Calculated properties

Calculations on an O atom (neighbours Ga at 1.88 Å (which has 4 O), Zn at 1.94 Å (4 O), In at 2.09 Å (4 O), Zn at 2.44 Å (5 O); 3.27 Å from the defect) at interstitial H (charge -1; as H on metal; nearest metals In at 1.8 Å, In at 2.0 Å, Ga at 2.7 Å, Zn at 2.7 Å and Zn at 3.0 Å) in amorphous InGaZnO4 (a-InGaZnO4) with HSE06 ΔSCF on r²SCAN geometries (remark: not checked against measurements; a learned potential made the glass; usually not the lowest form at this charge; includes a lasting rearrangement of the glass; without the cell's charged background, about 0.2 eV higher per unit of positive charge) yield a XPS chemical shift ΔEb of the O 1s level relative to its mean in the defect-free film of 0.21 eV.